First-principles data

orthorhombic Sc₃As₂ (Pnma, #62), r2SCAN cell and atomic positions, with c > a > b by DFT-PBEsol -> ρλ along the a axis at constant λ 62.5 ×10⁻¹⁶ Ω m², (ρ₀λ)_b, constant mean free path 17.7 ×10⁻¹⁶ Ω m², (ρ₀λ)_c, constant mean free path 61.0 ×10⁻¹⁶ Ω m², constant-mean-free-path ρλ (harmonic mean over the three principal axes) 33.7 ×10⁻¹⁶ Ω m²
ScCd7 (Cmcm), r2SCAN structure, axes a < c < b by LAK -> ρλ along the a axis at constant λ 19.2 ×10⁻¹⁶ Ω m², (ρ₀λ)_b, constant mean free path 17.3 ×10⁻¹⁶ Ω m², (ρ₀λ)_c, constant mean free path 17.3 ×10⁻¹⁶ Ω m², constant-mean-free-path ρλ (harmonic mean over the three principal axes) 17.9 ×10⁻¹⁶ Ω m²
MnP-type IrSi (Pnma, #62) by LAK (remark: not checked against measurements; the lattice has imaginary phonons at 295 K in one or more functionals) -> ρλ along the a axis at constant λ 72.9 ×10⁻¹⁶ Ω m², (ρ₀λ)_b, constant mean free path 8.26 ×10⁻¹⁶ Ω m², (ρ₀λ)_c, constant mean free path 25.9 ×10⁻¹⁶ Ω m², directionally averaged resistivity–mean free path product, constant-λ approximation 17.3 ×10⁻¹⁶ Ω m²
AuCu3-type YIn₃ by TASK (remark: not checked against measurements) -> ρ₀ × λ, isotropic constant electron mean free path 11.1 ×10⁻¹⁶ Ω m²
B19 AuCd (Pmma) by RPBE (remark: not checked against measurements) -> ρλ along the a axis at constant λ 9.18 ×10⁻¹⁶ Ω m², (ρ₀λ)_b, constant mean free path 10.0 ×10⁻¹⁶ Ω m², (ρ₀λ)_c, constant mean free path 9.86 ×10⁻¹⁶ Ω m², directionally averaged resistivity–mean free path product, constant-λ approximation 9.68 ×10⁻¹⁶ Ω m²
cubic ScRh₃C (Pm3̄m, #221), r2SCAN-optimized geometry by DFT-HSE06 (remark: its Fermi surface is small, so slight doping could change this greatly) -> ρ₀ × λ, isotropic constant electron mean free path 251 ×10⁻¹⁶ Ω m²
delta′-Al₃Li (Pm3̄m, #221) by RPBE (remark: not checked against measurements) -> ρ₀ × λ, isotropic constant electron mean free path 8.17 ×10⁻¹⁶ Ω m²
orthorhombic Sc₃Cu₄Si₄ (Immm, #71), r2SCAN-optimized geometry with lattice parameters a < b < c by DFT-PBEsol -> ρλ along the a axis at constant λ 20.8 ×10⁻¹⁶ Ω m², (ρ₀λ)_b, constant mean free path 24.9 ×10⁻¹⁶ Ω m², (ρ₀λ)_c, constant mean free path 46.7 ×10⁻¹⁶ Ω m², constant-mean-free-path ρλ (harmonic mean over the three principal axes) 27.4 ×10⁻¹⁶ Ω m²
AuTlSb (Pna21), r2SCAN structure, axes c < a < b by DFT-PBEsol (remark: without dispersion, so weakly bound layers or chains may lie too far apart) -> ρλ along the a axis at constant λ 82.7 ×10⁻¹⁶ Ω m², (ρ₀λ)_b, constant mean free path 37.2 ×10⁻¹⁶ Ω m², (ρ₀λ)_c, constant mean free path 68.4 ×10⁻¹⁶ Ω m², constant-mean-free-path ρλ (harmonic mean over the three principal axes) 56.0 ×10⁻¹⁶ Ω m²
monoclinic IrTe₂ (C2/m, #12), structure optimized with r2SCAN, axes chosen so that a > c > b by LAK -> constant-mean-free-path ρλ (harmonic mean over the three principal axes) 57.8 ×10⁻¹⁶ Ω m²
tetragonal BaAg₂Sn₂ (I4/mmm, #139), r2SCAN-optimized geometry by LAK -> ρλ along the a axis at constant λ 19.2 ×10⁻¹⁶ Ω m², (ρ₀λ)_c, constant mean free path 13.0 ×10⁻¹⁶ Ω m², constant-mean-free-path ρλ (harmonic mean over the three principal axes) 16.6 ×10⁻¹⁶ Ω m²
LaRh3Si2 (P6/mmm) by r2SCAN with spin–orbit coupling (remark: not checked against measurements; the lattice has imaginary phonons at 295 K in one or more functionals) -> ρλ along the a axis at constant λ 41.4 ×10⁻¹⁶ Ω m², (ρ₀λ)_c, constant mean free path 8.29 ×10⁻¹⁶ Ω m², directionally averaged resistivity–mean free path product, constant-λ approximation 17.8 ×10⁻¹⁶ Ω m²
orthorhombic V₃GeC (Cmcm, #63), r2SCAN-relaxed structure, a < c < b by r2SCAN with spin–orbit coupling -> ρλ along the a axis at constant λ 22.6 ×10⁻¹⁶ Ω m², (ρ₀λ)_b, constant mean free path 20.0 ×10⁻¹⁶ Ω m², (ρ₀λ)_c, constant mean free path 9.89 ×10⁻¹⁶ Ω m², constant-mean-free-path ρλ (harmonic mean over the three principal axes) 15.4 ×10⁻¹⁶ Ω m²
trigonal Pd₁₃Tl₉ (P3̄m1, #164), r2SCAN-optimized geometry by LAK -> ρλ along the a axis at constant λ 27.1 ×10⁻¹⁶ Ω m², (ρ₀λ)_c, constant mean free path 25.4 ×10⁻¹⁶ Ω m², constant-mean-free-path ρλ (harmonic mean over the three principal axes) 26.5 ×10⁻¹⁶ Ω m²
LuAuAl (P-62m), r2SCAN structure by r2SCAN with spin–orbit coupling -> ρλ along the a axis at constant λ 26.8 ×10⁻¹⁶ Ω m², (ρ₀λ)_c, constant mean free path 11.3 ×10⁻¹⁶ Ω m², constant-mean-free-path ρλ (harmonic mean over the three principal axes) 18.4 ×10⁻¹⁶ Ω m²
orthorhombic TaRhGe (Pnma, #62), r2SCAN cell and atomic positions, with c > a > b by r2SCAN with spin–orbit coupling -> ρλ along the a axis at constant λ 65.7 ×10⁻¹⁶ Ω m², (ρ₀λ)_b, constant mean free path 57.4 ×10⁻¹⁶ Ω m², (ρ₀λ)_c, constant mean free path 92.5 ×10⁻¹⁶ Ω m², constant-mean-free-path ρλ (harmonic mean over the three principal axes) 69.1 ×10⁻¹⁶ Ω m²
TaCoSi (Pnma), r2SCAN structure, axes b < a < c by r2SCAN with spin–orbit coupling -> ρλ along the a axis at constant λ 76.6 ×10⁻¹⁶ Ω m², (ρ₀λ)_b, constant mean free path 42.3 ×10⁻¹⁶ Ω m², (ρ₀λ)_c, constant mean free path 63.5 ×10⁻¹⁶ Ω m², constant-mean-free-path ρλ (harmonic mean over the three principal axes) 57.2 ×10⁻¹⁶ Ω m²
cubic Li₂AuGa (F4̄3m, #216) by DFT-r2SCAN (remark: not checked against measurements) -> ρ₀ × λ, isotropic constant electron mean free path 8.97 ×10⁻¹⁶ Ω m²
half-Heusler MgPtSb (F4̄3m, #216), r2SCAN-optimized geometry by DFT-PBEsol -> ρ₀ × λ, isotropic constant electron mean free path 11.5 ×10⁻¹⁶ Ω m²
YRh2Si2 (I4/mmm), r2SCAN structure by LAK -> ρλ along the a axis at constant λ 19.7 ×10⁻¹⁶ Ω m², (ρ₀λ)_c, constant mean free path 11.4 ×10⁻¹⁶ Ω m², constant-mean-free-path ρλ (harmonic mean over the three principal axes) 15.8 ×10⁻¹⁶ Ω m²
orthorhombic BaSi (Cmcm, #63), crystal structure from r2SCAN, cell edges c, a, b in order of increasing length by r2SCAN with spin–orbit coupling -> ρλ along the a axis at constant λ 101 ×10⁻¹⁶ Ω m², (ρ₀λ)_b, constant mean free path 148 ×10⁻¹⁶ Ω m², (ρ₀λ)_c, constant mean free path 40.8 ×10⁻¹⁶ Ω m², constant-mean-free-path ρλ (harmonic mean over the three principal axes) 73.0 ×10⁻¹⁶ Ω m²
Ni2Ga3 (P-3m1) by r2SCAN with spin–orbit coupling (remark: not checked against measurements) -> ρλ along the a axis at constant λ 11.7 ×10⁻¹⁶ Ω m², (ρ₀λ)_c, constant mean free path 18.6 ×10⁻¹⁶ Ω m², directionally averaged resistivity–mean free path product, constant-λ approximation 13.3 ×10⁻¹⁶ Ω m²
orthorhombic NbNiB₂ (Pnma, #62), r2SCAN cell and atomic positions, with c > a > b by DFT-r2SCAN -> ρλ along the a axis at constant λ 15.2 ×10⁻¹⁶ Ω m², (ρ₀λ)_b, constant mean free path 20.7 ×10⁻¹⁶ Ω m², (ρ₀λ)_c, constant mean free path 47.9 ×10⁻¹⁶ Ω m², constant-mean-free-path ρλ (harmonic mean over the three principal axes) 22.2 ×10⁻¹⁶ Ω m²
tetragonal Zr₂Ag (I4/mmm, #139), r2SCAN-optimized geometry by DFT-HSE06 -> ρλ along the a axis at constant λ 19.7 ×10⁻¹⁶ Ω m², (ρ₀λ)_c, constant mean free path 19.9 ×10⁻¹⁶ Ω m², constant-mean-free-path ρλ (harmonic mean over the three principal axes) 19.8 ×10⁻¹⁶ Ω m²